clean (100) surface of tungsten, one impact of a neutral 15 eV He atom, normal incidence, impact line 1.21 Å from one top W atom and 1.58 Å from another top W atom, slab at 0 K | DFT (r2SCAN) (remark: not checked against measurements; one trajectory, not a mean; too near zero to tell its sign) | net energy change of the relaxed slab plus any departed species at rest, relative to the pristine slab and the free projectile: -0.11 eV
(-111)-oriented hydroxylated monoclinic HfO2 with 2.3 terminal and 2.3 bridging OH per nm², after 4.6 per nm² of its OH were swapped for F, one impact of a neutral 25 eV Ar atom, normal incidence, impact parameter 1.81 Å to O (0.2 Å below the top) and 0.91 Å to another O (1.0 Å below the top), slab at 0 K | r2SCAN+rVV10 on r2SCAN geometries (remark: not checked against measurements; one trajectory, not a mean; too near zero to tell its sign) | net energy change of the relaxed slab plus any departed species at rest, relative to the pristine slab and the free projectile: 0.00 eV